DFT results

[PBEsol] Y₅NiS₄ in I4/m: density = 5.106 g/cm³, mean distance to the nearest neighbour = 2.715 Å, lattice constant a = 8.643 Å, lattice constant c = 5.498 Å, mean distance from the S site to its 6 nearest neighbours = 2.745 Å
[r²SCAN] TaHfC₂ in C2/m: density = 13.57 g/cm³, mean distance to the nearest neighbour = 2.251 Å, lattice constant a = 10.66 Å, lattice constant b = 3.213 Å, lattice constant c = 9.082 Å, β of the conventional cell = 115.2 °; vs measured: Ta0.5Hf0.5C (alloy, rock salt, Fm-3m): density 13.6 g/cm³ (X-ray diffraction)